Calculated properties

[WC] HfIr₃Co₂RhAs₄ in #38 (remark: doubtful: it includes the strain energy of another functional's geometry): formation energy = -0.28 eV/atom
[PET-MAD-S 1.6+D3(BJ) (machine-learned potential)] Hf₂TiS₆ (hafnium titanium sulfide) in #12, two-dimensional crystal, 1 layer thick: formation energy = -1.70 eV/atom
[BLYP] β-FeB in #62 (remark: doubtful: it includes the strain energy of another functional's geometry): formation energy = -0.23 eV/atom; vs observed: formation enthalpy -71.13 kJ/mol (298 K)
[r2SCAN] Zr₃Ru₃V₂Si (zirconium ruthenium vanadium silicide) in #174: formation energy = -0.43 eV/atom
[PBE+D3] BiSbTe₃ in #12: formation energy = -0.20 eV/atom
[LDA] ordered Hf₀.₅Zr₂.₅N₄ in #166 (remark: doubtful: it includes the strain energy of another functional's geometry): formation energy = -1.88 eV/atom
[PET-MAD-S 1.6 (machine-learned potential)] hexagonal ZnTe in #186: formation energy = -0.59 eV/atom; vs observed: ZnTe (F-43m): formation enthalpy -28.1 kcal/mol (298 K)
[r2SCAN] LuZrAu₄ intermetallic in #12 (remark: doubtful: it includes the strain energy of another functional's geometry): formation energy = -0.80 eV/atom